Computed values

WC predicts that Pd$_{9}$NiSn$_{2}$ (#123) (remark: not the ground state; doubtful) has a DOS within ~0.4 eV of E$_{F}$ of 1.044 states/eV per atom.
HSE06 hybrid DFT gives a neutral nitrogen vacancy defect (site 7 of 7) in Zr$_{3}$Nb$_{4}$N$_{7}$ (#8) (42-atom cell) a DOS within ~0.4 eV of E$_{F}$ of 0.233 states/eV per atom.
DFT (PBEsol) gives Mo$_{3}$ScCo$_{8}$ (#2) (middle pair) a DOS within ~0.4 eV of E$_{F}$ of 1.044 states/eV per atom.
optPBE-vdW gives MnAl12 (Im-3) a DOS within ~0.4 eV of E$_{F}$ of 0.310 states/eV per atom.
HSE06 hybrid DFT predicts that Ru$_{5}$Co (#155) has a DOS within ~0.4 eV of E$_{F}$ of 0.742 states/eV per atom.
SG4 gives neutral antisite silicon on the silver sublattice (site 4 of 4) in CaAg$_{4}$Al$_{8}$Si (#99) (28-atom cell) a DOS within ~0.4 eV of E$_{F}$ of 0.293 states/eV per atom.
HSE06 hybrid DFT predicts that a neutral Al vacancy (site 2 of 3) in Sr2Pt3NiAl4 (P-4m2) (30-atom cell) has a DOS within ~0.4 eV of E$_{F}$ of 0.391 states/eV per atom.
N12 gives vanadium at the tungsten position in a sheet of WOF$_{3}$ (1 in 4) a DOS within ~0.4 eV of E$_{F}$ of 0.409 states/eV per atom, a spin polarization ratio near the Fermi energy of -17.39 %, a M$_{tot}$ per cell of 0.211 μ_B and a largest local magnetic moment (spin contribution) of 1.029 μ_B.